formula	symmetry	case	theory	remark	result
Ga2TeS	R3m	-	PET-OMat-S+D3(BJ) (machine-learned potential)	without LO-TO splitting	highest phonon wavenumber at q = 0 (without LO–TO splitting) 303 cm⁻¹
La2ScInN	P4/mmm	-	TM	-	cell volume per atom 23.8 Å³ per atom
Sr3CaSe8	P2	+0.8% uniaxial strain along [001]	r²SCAN	-	softest optical mode frequency at q = 0 (negative if unstable) 53.29 cm⁻¹
Hg4CdSe2Te3	Imm2	+0.5% biaxial strain in the (010) plane	r²SCAN	-	calculated energy band gap 0.00 eV
CuAgZnSiSTe3	P1	+0.8% biaxial strain in the (001) plane	HSE06	-	calculated smallest valence-to-conduction band gap at the same k-point 1.120 eV; total energy per atom referenced to zero strain 0.651 meV/atom; average in-plane stress (tensile positive) 0.491 GPa
Mg6ZnO7	Immm	-	PBEsol	-	static relative permittivity 11.5
MgScGaO4	Imma	-	LDA	-	hole effective mass (harmonic mean over directions) 1.131 mₑ
In4B2N4AsP	Cm	on the lattice of Ga4B2N4AsP	vdW-DF-cx	doubtful: the gap is so narrow that the bands may be crossed or inverted	calculated energy band gap 0.07 eV